Compound, Symmetry, Case, Method, Remark, ²⁹Si a_iso [MHz], Anisotropic part b of the silicon-29 hyperfine interaction (where A∥ = a + 2b) [MHz]
4H-SiC, P63mc, "vanadium (V, which isn't a vacancy) on Si's site, 4H polytype, charge -1, spin 1, on the quasi-cubic site of Si, about C3v symmetry, nucleus: Si with 4 C at 1.84 to 1.90 Å, 3.09 Å from the atom with the most spin, mean of 6 alike", r²SCAN on HSE06 geometries, the isotropic part lacks core polarization, -19.5, -0.96
Si, -, "substitutional W, charge -1, spin 1/2, about D2d symmetry, nucleus: Si with 4 Si at 2.35 to 2.36 Å, 4.52 Å from the atom with the most spin, mean of 8 alike", r²SCAN on HSE06 geometries, the isotropic part lacks core polarization, 2.44, -0.24